{"formula": "TiSiC2", "sg": "P-4m2", "case": "+0.8% uniaxial deformation along [100]", "xc": "SCAN+rVV10", "energy relative to the unstrained cell [meV/atom]": 0.596, "uniaxial stress, positive in tension [GPa]": 2.461}
{"formula": "AgZnSn", "sg": "P63mc", "xc": "GGA-PBEsol", "remark": "without LO-TO splitting", "highest zone-center phonon [cm⁻¹]": 175}
{"formula": "Ni2AuIn", "sg": "P4/mmm", "xc": "GGA-PBEsol", "remark": "doubtful", "mean Fermi velocity [10⁵ m/s]": 3.905}
{"formula": "NiCu3Ag2", "sg": "P-3m1", "xc": "EAM (force field)", "remark": "without LO-TO splitting", "highest zone-center phonon [cm⁻¹]": 260}
{"formula": "2H-VS2", "xc": "PBEsol+DMFT", "largest lasting moment of a d shell in the paramagnet [μB]": 0.470, "largest instantaneous moment of a d shell [μB]": 1.805, "mass enhancement of the quasiparticles": 1.496}
{"formula": "GaAlN2", "sg": "P4/nmm", "case": "+1.6% biaxial strain in the (001) plane, other dimensions held", "xc": "revTPSS", "energy relative to the unstrained cell [meV/atom]": 6.788, "mean in-plane stress, positive in tension [GPa]": 8.249}
{"formula": "Ca2AuCuP2", "sg": "P-6m2", "case": "-1% isotropic strain within the (10-10) plane", "xc": "r²SCAN", "calculated band gap [eV]": 0.0}
{"formula": "K4ICl7", "sg": "P1", "xc": "DD-r2SCANH", "calculated band gap [eV]": 3.9}
{"formula": "CaO2", "sg": "Pna21", "xc": "AM05", "volume [Å³ per atom]": 12}
{"formula": "InSe", "sg": "Pnnm", "xc": "r²SCAN", "density [g/cm³]": 5.797, "mean distance to the nearest neighbour [Å]": 2.647, "lattice constant a [Å]": 4.875, "lattice constant b [Å]": 11.02, "lattice constant c [Å]": 4.135, "mean distance from the Se site to its 3 nearest neighbours [Å]": 2.675, "measured": "InSe (rhombohedral, R3m): density 5.59 g/cm³"}
{"formula": "CsRbLi4BiSb", "sg": "Pmm2", "xc": "DFT-LDA", "bulk modulus [GPa]": 19}
{"formula": "Ag2HgSiSeTe3", "sg": "Cm", "xc": "r2SCAN+D3(BJ)", "calculated smallest direct gap [eV]": 0.490}